{"formula": "Os₂TiSi", "sg": "Fm3̄m", "xc": "TASK", "TASK-calculated energy separation between the lowest direct gap and the fundamental gap [eV]": 0.44}
{"formula": "CsCdCl₃", "sg": "P6₃/mmc", "xc": "TASK", "TASK-calculated energy separation between the lowest direct gap and the fundamental gap [eV]": 0.00}